DFT results

Crystal & Space group & Case & Functional & Remark & Result \\
\hline
gallium nitride (GaN) & P6$_3$mc, no. 186 & ordered alloy with aluminum at a site fraction x = 1/2 on the gallium sublattice, wurtzite, charge-neutral GaAlN$_2$ cell, space group P3m1, Al occupying entire (0001) planes, (10$\bar{1}$0)[$\bar{1}$2$\bar{1}$0] shear with all other stress components relaxed & PBEsol & - & shear force per unit deformed area at 1.4% shear strain 1.60 GPa; shear force per unit deformed area at 3.5% shear strain 3.97 GPa; shear force per unit deformed area at 7% shear strain 7.74 GPa; shear force per unit deformed area at 10.5% shear strain 11.1 GPa; shear force per unit deformed area at 14% shear strain 14.0 GPa; shear force per unit deformed area at 17.5% shear strain 16.2 GPa \\
hydrogenated amorphous silicon carbonitride (SiCN:H) with 39% H (modelled as Si36N22C28H54) & - & one H2O molecule, at one cell's bottleneck, centred 2.03 Å from the nearest atom of the undisturbed glass, closest contact H to H 1.46 Å & PBE0-D3(BJ) on r2SCAN+rVV10 geometries & not checked against measurements; the glass is a bond-switching model; for the intact gas, which may also react with the glass & permeation barrier (highest point on the lowest-barrier path through the glass, relative to the free gas) -0.16 eV; diffusion activation energy E$_D$ (maximum along the most favourable pathway through the glass, measured from the most stable site) 0.40 eV \\
BuNH2 adsorbed on hydroxylated α-Al2O3(0001), with 15.3 bridging OH per nm² & - & undissociated, 0.73 molecules/nm² & r2SCAN+rVV10 & - & total Bader charge summed over the adsorbate atoms, net of nuclear charge 0.02 e; change in vacuum level on adsorption -0.20 eV \\
bare (0001) face of ruthenium & - & reaction Ru(dmpd)2 → C14H21Ru* + H* (by C-H scission; Ru(dmpd)2 = bis(2,4-dimethylpentadienyl)ruthenium) at a full inhibitor layer of (dimethylamino)trimethylsilane (bound by SiMe3(NMe2) → SiC5H14N* + ½ H2; 1.9 per nm²), 1.57 nm² supercell & r2SCAN+rVV10 & an unconfirmed saddle; the inhibitors move aside, over an unknown barrier & transition-state C–H distance (reacting atoms) 1.49 Å; transition-state H–Ru distance (reacting atoms) 1.66 Å; transition-state C–Ru distance (reacting atoms) 2.19 Å \\
amorphous SiO$_2$ with 4.1×10¹⁴ OH/cm² & - & reaction C3H9Si* + H2 → C3H10Si + H* at a full inhibitor layer of (diethylamino)trimethylsilane (bound by SiMe3(NEt2) + H* → SiC3H9* + C4H11N; 2.8 per nm²), 1.45 nm² supercell & r2SCAN+rVV10 & one patch of a glass that a learned potential made; the slab has a lower form & d$_{TS}$(Si–H) of the bond formed in the reaction 1.72 Å; d$_{TS}$(H–O) of the bond formed in the reaction 1.26 Å; H-H distance at the transition state, for a bond that the reaction breaks 0.95 Å; d$_{TS}$(Si–O) of the bond cleaved in the reaction 2.10 Å; lower bound for the imaginary normal-mode frequency of the first-order saddle point 992 cm-1; ZPE correction to E$_{TS}$ (reference: separated reactants) 0.10 eV \\
a-Ga$_2$O$_3$ & - & O atom (neighbours Ga at 1.85 Å (which has 4 O), Ga at 1.88 Å (4 O), Ga at 1.92 Å (4 O); 2.38 Å from the defect) at an O vacancy (charge +2; the missing O was bonded to 3 Ga; nearest metals Ga at 2.4 Å, Ga at 2.4 Å, Ga at 3.0 Å, Ga at 3.2 Å and Ga at 3.5 Å) & r²SCAN & not checked against measurements; a learned potential made the glass; includes a lasting rearrangement of the glass; without the cell's charged background, about 0.2 eV higher per unit of positive charge; with the core hole its sign may differ & initial-state ΔBE(O 1s) vs. the O mean in the defect-free film 0.64 eV; ΔE$_B$(O 1s, initial state) with respect to the same site in the defect-free cell 0.66 eV \\
cubic rhodium aluminide (RhAl) & Pm$\bar{3}$m, no. 221 & oxygen atoms inserted at random interstitial positions, defect-to-lattice-site ratio 2.8:100, frozen ions, orientationally averaged & LDA + Kubo-Greenwood on PBEsol geometries & not checked against measurements & ρ$_0$ 72.1 μΩ·cm; residual resistivity per unit defect concentration 25 μΩ cm per % of sites \\
SiCl on the mixed silicon/titanium-terminated Ti$_5$Si$_3$ (0001) surface & - & - & rev-vdW-DF2 & this method missed its lab check; the program warned about an electronic state & formation energy referenced to gas-phase SiH$_4$, HCl and H$_2$ -1.83 eV \\
Si2N2O & Cmc21 & vacancy of N next to a vacancy of Si, charge +1, spin 1, about C1 symmetry, nucleus: N with 1 N at 1.40 Å and 2 Si at 1.82 to 1.95 Å, 5.05 Å from the atom with the most spin & r2SCAN on HSE06 geometries & in a test radical the isotropic part was over 25% off the all-electron value & ¹⁴N Fermi contact hyperfine constant 15.9 MHz; axial part b of the ¹⁴N hyperfine interaction (A∥ = a$_{iso}$ + 2b) 12.3 MHz \\
W & Im-3m & Sc on W's site & RPBE & the same calculation in PBEsol missed its lab check & V$_{rel}$ 2.6 Å^3; formation energy sensitivity to equibiaxial tensile strain in the (110) plane, ∂E$_{form}$/∂ε -57 meV/%; dE_f/dε (uniaxial stress ∥ [100], tensile ε > 0) -22 meV/% \\
surface reaction CHCHC(O)CHCC_ads → CCHC(O)CHCC_ads + H_ads on single-crystal Rh(211) & - & - & RPBE//rev-vdW-DF2 & - & E$_{TS}$ − E$_{IS}$, with the adsorbed reactant as initial state 0.71 eV \\
amorphous phase of In-Ga-Zn-O with 2:2:1 cation stoichiometry & - & O atom (bonded to 2 Ga and 1 Zn; 2.89 Å from the defect) at interstitial H (charge -1; as a hydroxyl; nearest metals Ga at 2.3 Å, In at 2.7 Å, Ga at 2.9 Å, In at 2.9 Å and Ga at 2.9 Å) & HSE06 on r2SCAN geometries & such values missed their lab check; a learned potential made the glass; metals trap two of the electrons, and in HSE06 such forms are almost never as stable as charge +1 & ¹⁷O C_Q 6.11 MHz \\